{"compound": "monoclinic (P21/c) Hf0.5Zr0.5O2 with Mo on 12.5% of the cation sites and compensating vacancies on 6.25% of the cation sites", "system": "stress-free, one quasi-random Zr14Hf12Mo4O64 cell", "method": "r²SCAN+rVV10", "effective coordination number of O": 2.9, "mean bond length of O [Å]": 2.071}
{"compound": "titanium-doped Hf0.5Zr0.5O2 in the polar Pca2_1 phase, Ti on 6.25% of cation sites", "system": "(111) film at 0% biaxial strain, one quasi-random Hf15Zr15Ti2O64 cell", "method": "r²SCAN+rVV10", "effective coordination number of O": 3.4, "mean bond length of O [Å]": 2.126}